DFT results

Crystal & System & Theory & Remark & Dissociation energy at 0 K [eV] \\
\hline
gas-phase dissociation Si(nPr)F3⁺ → Si(nPr)F2⁺ + F & - & ωB97M-V//ωB97X-D3(BJ) & not checked against measurements & 3.50 \\
gas-phase dissociation BCl(NEt2)⁺ → B(NEt2)⁺ + Cl & - & ωB97M-V//ωB97X-D3(BJ) & not checked against measurements & 5.70 \\
the gas-phase dissociation Nb(NtBu)H2⁺ (rearranged) → Nb(NtBu)H⁺ + H & - & ωB97M-V//ωB97X-D3(BJ) & not checked against measurements; a ground state's spin is unsure & 2.66 \\
gas-phase dissociation ZrMeF2⁻ → ZrMeF⁻ + F & - & ωB97M-V//ωB97X-D3(BJ) & not checked against measurements & 6.89 \\
gas-phase dissociation Rh(MeCp)(cod)⁻ → Rh(MeCp)⁻ + cod & cod: 1,5-cyclooctadiene & ωB97M-V//ωB97X-D3(BJ) & not checked against measurements; the ion is at best metastable & 2.65 \\
removal of one neutral NO fragment from the free Co(CO)$_{3}$(NO)⁻ ion to leave Co(CO)$_{3}$⁻ & - & ωB97M-V//ωB97X-D3(BJ) & not checked against measurements; the double hybrid and the other functionals disagree; spin-contaminated & 1.42 \\
the gas-phase dissociation FeCpH(CO)2⁺ → FeCp(CO)2 + H⁺ & - & ωB97M-V//ωB97X-D3(BJ) & not checked against measurements & 8.67 \\
the gas-phase dissociation SO2(OH)⁻ → SO2⁻ + OH & - & ωB97M-V//ωB97X-D3(BJ) & not checked against measurements & 3.24 \\